Simulation summary

| Formula | Symmetry | Theory | Result |
|---|---|---|---|
| Ba4IrO6(O2) | P21/m | DFT (r2SCAN) | density 6.95 g/cm³; cohesive energy 5.12 eV/atom |
| K2Fe2VO9P | C2/m | r²SCAN+U | density 3.14 g/cm³; energy above competing phases 19 meV/atom |
| NiPtS2 | C2/m | r²SCAN+rVV10 | density 8.29 g/cm³; energy above competing phases 173 meV/atom; cohesive energy 4.64 eV/atom |
| RhFe2Ta | Fm-3m | DFT (r2SCAN) | density 11.79 g/cm³; energy above competing phases 173 meV/atom; cohesive energy 5.78 eV/atom; states at Fermi level 1.09 per eV per atom |